Q: What does r2SCAN give for Li2Ca7TlN2 (Cmmm)?
A: The spectral position of the reflectivity minimum is 410 nm and the reflectance at the dip is 23 %.